| Formula | Symmetry | Method | Mass per unit volume [g/cm³] | Energy relative to the most stable decomposition products [meV/atom] | Cohesion energy [eV atom⁻¹] |
|---|---|---|---|---|---|
| potassium chlorite (KClO2) | Cmcm | r²SCAN | 2.48 | 362 | 2.73 |